First-principles data

r2SCAN gives Ca₃Sn [Pm3̄m] a formation enthalpy of -0.52 eV per atom. revTPSS predicts that NaBaOH [P4/nmm] (remark: doubtful: it includes the strain energy of another functional's geometry) has a formation enthalpy of -1.38 eV per atom. LDA gives AgGeSb [P6₃mc] a formation enthalpy of 0.24 eV per atom. PBEsol gives ordered In₀.₂₅Ga₀.₇₅N [P4̄m2] a formation enthalpy of -0.40 eV per atom. PET-MAD-S 1.6 (machine-learned potential) predicts that Ba₃S₂Se [P3̄m1] has a formation enthalpy of -2.46 eV per atom. r2SCAN predicts that WRuSiGe₃ [Cm] has a formation enthalpy of 0.05 eV per atom. PBEsol predicts that Sr₂ZnSi₃ [Cm] has a formation enthalpy of -0.35 eV per atom. LDA gives ordered Cd₀.₅Hg₀.₅Te [Pmc2₁] a formation enthalpy of -0.24 eV per atom. WC predicts that ordered Ba₁.₅Sr₀.₅GeSe₄ [Pm] has a formation enthalpy of -1.44 eV per atom. vdW-DF-cx predicts that Hg₃Te₂F₂ [I2₁3] has a formation enthalpy of -0.76 eV per atom. r2SCAN+D3(BJ) gives Sr₂As₂O₂TeSe₂ [C2/m] (remark: doubtful: it includes the strain energy of another functional's geometry) a formation enthalpy of -1.54 eV per atom. r2SCAN+SOC gives SrYGa₄ [I4̄m2] a formation enthalpy of -0.63 eV per atom. HSE06 gives VCuAs [P4/nmm] a formation enthalpy of -0.37 eV per atom. r2SCAN+D4 gives Zn₃Al₂Te₆ [R3] (remark: doubtful: it includes the strain energy of another functional's geometry) a formation enthalpy of -0.54 eV per atom. LDA predicts that ordered Mg₀.₅Zn₁.₅LaAl₂ [P4̄m2] has a formation enthalpy of -0.40 eV per atom. r2SCAN gives Ba₂NF [R3̄m] a formation enthalpy of -1.97 eV per atom. PBEsol gives Pb2SiGe3 [Cm] a formation enthalpy of 0.23 eV per atom. SCAN gives MgCrO₄ [Cmcm] a formation enthalpy of -2.30 eV per atom. In the lab, MgCrO4 (phase not stated) shows a formation enthalpy of -321.1 kcal/mol (298 K). SevenNet-0 (machine-learned potential) predicts that Na₂ScBO₄ [I4̄] has a formation enthalpy of -2.47 eV per atom. rev-vdW-DF2 predicts that Zr₃Sb [Pm3̄m] has a formation enthalpy of -0.43 eV per atom. PBEsol predicts that PbCdSn2Te4 [Pmmm] has a formation enthalpy of -0.30 eV per atom. MS-B86bl gives LiNa3I4 [I-42m] (remark: doubtful: it includes the strain energy of another functional's geometry) a formation enthalpy of -1.30 eV per atom. TM gives NbPd₂ [Immm] a formation enthalpy of -0.43 eV per atom. MACE-MPA-0 (machine-learned potential) predicts that ZrNb₂C₂ [Immm] has a formation enthalpy of -0.65 eV per atom. PBEsol predicts that GaSbO₄ [P2₁/c] has a formation enthalpy of -1.66 eV per atom. r2SCAN+D3(BJ) gives InGaTe₂S [Cm] a formation enthalpy of -0.48 eV per atom. HSE06 gives Hg₃S₂Se [R3m] (remark: doubtful: it includes the strain energy of another functional's geometry) a formation enthalpy of -0.24 eV per atom. SCAN gives ordered CuInS₀.₅Te₀.₅Se [C2] (remark: doubtful: it includes the strain energy of another functional's geometry) a formation enthalpy of -0.47 eV per atom. HSE06+D3(BJ) predicts that BiSbTe2S [P2/m] has a formation enthalpy of -0.28 eV per atom. SOGGA predicts that ordered HgSi₀.₂₅Ge₀.₇₅ [Pmm2] has a formation enthalpy of 0.22 eV per atom. PBEsol predicts that Mn₂NiPt₉ [P3̄m1] has a formation enthalpy of -0.22 eV per atom. vdW-DF-C09 predicts that ScNi₂P₂ [P3̄m1] has a formation enthalpy of -0.93 eV per atom.